Calculated properties

linear response in PBEsol run on MS2-lithium monoboride finished: electron-phonon coupling strength = 0.48
r2SCAN+rVV10 run on tetragonal Cs₂CoPdF₆ (space group I4/mmm) finished: V/N = 15.5 Å^3/atom
r2SCAN meta-GGA run on CuAl2Si4O12 (space group C2) finished: theoretical density = 1.71 g cm⁻³, ΔE vs. competing phases = 119 meV atom⁻¹, cohesive energy (E_coh) = 6.10 eV per atom
r2SCAN+rVV10 run on Ag2PdBr6 (space group P-31m) finished: net spin moment = 0.00 Bohr magnetons per atom
r2SCAN meta-GGA run on orthorhombic K₃OCl (space group Cmcm) finished: calculated band gap = 1.69 eV
r2SCAN+rVV10 run on orthorhombic IrSiAs (space group Pmn2₁) finished: modulus of rigidity = 121 GPa, modulus of elasticity in tension = 300 GPa
r2SCAN+U+rVV10 run on tetragonal MnTi₂O₄ (space group P4₁) finished: V/N = 11.5 Å^3/atom
r2SCAN+rVV10 run on orthorhombic RbFe₂Se₂S (space group Cmcm) finished: formation energy = -0.84 eV per atom